Task: estimate the r2SCAN+rVV10 result for SiH3(NMe2) adsorbed on bare tetragonal W2N(001), of the β-Mo2N type (coverage 0.68 per nm², intact) (remark: partly dissociated, with a bond stretched by over 18%; the surface is metastable, as it has a lower form; at best metastable, as a reacted form is lower in r2SCAN+rVV10).
Answer: shortest bond from adsorbate Si to surface W 2.61 Å, shortest bond from adsorbate N to surface W 2.25 Å, shortest bond from adsorbate Si to surface N 2.03 Å, shortest bond from adsorbate H to surface W 1.85 Å, largest change in Si-H bond length on adsorption 0.301 Å and largest change in Si-N bond length on adsorption 0.268 Å